orthorhombic Fe2CoPt2Ni3 (space group Pmmm); DFT (PBEsol); total magnetic moment per atom: 1.29 Bohr magnetons per atom
MnFeGe (space group Pmmn), +1.6% biaxial strain in the (001) plane; r2SCAN meta-GGA; total magnetic moment per atom: 1.88 Bohr magnetons per atom
monoclinic Co5Ir2 (space group C2/m); r2SCAN meta-GGA; total magnetic moment per atom: 1.58 Bohr magnetons per atom
cubic InCr4NiSe8 (space group F-43m); PBEsol+SOC (remark: doubtful); total magnetic moment per atom: 0.78 Bohr magnetons per atom
karelianite (V2O3), -1% biaxial strain in the (11-20) plane; MS-B86bl; total magnetic moment per atom: 0.80 Bohr magnetons per atom
tetragonal Rb2CoF4 (space group I4/mmm), +2% uniaxial strain along [110]; DFT (PBEsol); total magnetic moment per atom: 0.43 Bohr magnetons per atom
LiLa2FeO6 (space group R-3), -1% biaxial strain in the (11-20) plane; HSE06 hybrid DFT (remark: not the ground state); total magnetic moment per atom: 0.30 Bohr magnetons per atom
orthorhombic Mn2Fe2Pd3 (space group Imm2); DFT (PBEsol) (remark: doubtful); total magnetic moment per atom: 0.12 Bohr magnetons per atom
tetragonal La2FeIr4Sn3 (space group P-4m2); optB86b-vdW; total magnetic moment per atom: 0.26 Bohr magnetons per atom
cubic TiCrIrZn (space group F-43m), spins tetrahedral; DFT-LDA; total magnetic moment per atom: 0.00 Bohr magnetons per atom
rhombohedral RbCrSe2 (space group R-3m), spins up-down-up-down; AM05; total magnetic moment per atom: 0.00 Bohr magnetons per atom
Mn5Fe4Pd (space group P4/mmm); PBEsol+SOC; total magnetic moment per atom: 1.68 Bohr magnetons per atom